Computed values

Crystal, Space group, System, Theory, Remark, Highest zone-center phonon [cm⁻¹]
Ca2LiPt4Ge3, P-4m2, -, MACE-MPA-0 (machine-learned potential), without LO-TO splitting, 355
TaMn4Al3, P4/mmm, -, DFT-HSE06, doubtful; without LO-TO splitting, 275
CaCd2AsSb, P3m1, -, PET-OMat-S (machine-learned potential), without LO-TO splitting, 167
Co2Ni2CuAl5, P2/m, -, EAM (force field), without LO-TO splitting, 309
Co3Pd5, P4/mmm, -, DFT-PBEsol, without LO-TO splitting, 252
BaNb2O6, Pbcn, -, MACE-MPA-0 (machine-learned potential), without LO-TO splitting, 869
CsCl-type AgSc, -, -0.5% biaxial strain parallel to (001), PET-OMat-S (machine-learned potential), without LO-TO splitting, 160
NbIrCuAl, P42/mmc, -, PET-OMat-S (machine-learned potential), without LO-TO splitting, 351
CaMg3Ti4N8, P1, -, PET-MAD-S 1.6 (machine-learned potential), without LO-TO splitting, 800
Fe2Pt3Co2, C2/m, -, MACE-MPA-0 (machine-learned potential), without LO-TO splitting, 212
TaMo2Si3C6, P3m1, -, MACE-MPA-0 (machine-learned potential), without LO-TO splitting, 811
YSc2Ga2N5, R3m, -, SevenNet-0 (machine-learned potential), without LO-TO splitting, 657
Hf2Mn3Co, R-3m, -, PET-OMat-S (machine-learned potential), without LO-TO splitting, 311
LuCuO3, Pm-3m, -, SevenNet-0 (machine-learned potential), without LO-TO splitting, 784
CaAuMg3, I4mm, -, MACE-MPA-0 (machine-learned potential), without LO-TO splitting, 243
SrMgSn2Se4, Cmmm, -, DFT-PBEsol, without LO-TO splitting, 210
Ca2Pt, Fm-3m, -, SevenNet-l3i5 (machine-learned potential), without LO-TO splitting, 199
Hf3SiO, Cmcm, -, SevenNet-0 (machine-learned potential), without LO-TO splitting, 406
Ag2SiSe2S, Cmc21, -, MACE-MPA-0 (machine-learned potential), without LO-TO splitting, 421
C6H16Cu2N2O12, P-1, 1 GPa, MACE-MPA-0+D3(BJ) (machine-learned potential), without LO-TO splitting, 3365
C10H6Cl2N2S2, P-1, -, r2SCAN+D3(BJ), without LO-TO splitting, 3210
Ba4SrCdN2Bi2, Cmmm, -, DFT-PBEsol, without LO-TO splitting, 438
LaCsSeTe, R3m, -, AM05, without LO-TO splitting, 156
RbKZnS, F-43m, -, DFT-HSE06, without LO-TO splitting, 115